First-principles data

compound & space group & case & method & quadrupole coupling eQVzz/h of ⁶⁹Ga [MHz] & net spin on the atom (in its Voronoi cell) [electrons] \\
\hline
wurtzite GaN & P6$_{3}$mc, hexagonal & substitutional As on the N site (As$_\text{N}$), charge +1, spin 1/2, about C1 symmetry, nucleus: Ga with 3 N at 1.92 to 1.93 Å and 1 As at 2.29 Å, 2.29 Å from the atom with the most spin & DD-PBE0 on HSE06 geometries & 17.9 & -0.001 \\